{"formula": "clean surface of Al₂O₃ in the amorphous phase", "case": "In atom (bonded to 2 C, and to O of the surface) of intact adsorbed InMe3, surface coverage 0.90 nm⁻²", "xc": "PBEsol ΔSCF on r2SCAN+rVV10 geometries", "remark": "its lab check passed, but had no case like this; one small patch, and a learned potential made the glass; partly dissociated, with a bond stretched by over 18%; its calibration, in a metal, may not carry over; at best metastable, as a reacted form is lower", "In 3d5/2 binding energy (referenced to the vacuum level of the adsorbate-free surface, calibrated to one measured line) [eV]": 450.84}